First-principles data

sapphire (alumina), F–Mg defect pair (F_{O}–Mg_{Al}), charge +1, spin 1/2, about C1 symmetry, nucleus: Al with 6 O at 1.83 to 1.98 Å, 1.88 Å from the atom with the most spin | DD-PBE0 on HSE06 geometries (remark: HSE06, which gave the structure, may spread the hole too far) | quadrupole coupling constant C_Q(²⁷Al): -2.35 MHz | Voronoi spin population of the atom: -0.009 electrons
wurtzite AlN in P63mc, Co on Al's site, charge -2, spin 1, about C1 symmetry, nucleus: Al with 4 N at 1.81 to 1.92 Å, 3.15 Å from the atom with the most spin | DFT-HSE06 | quadrupole coupling constant C_Q(²⁷Al): -7.19 MHz | η_EFG: 0.20 | Voronoi spin population of the atom: -0.002 electrons | N_s↑ − N_s↓ in the atom's PAW sphere: 0.001 electrons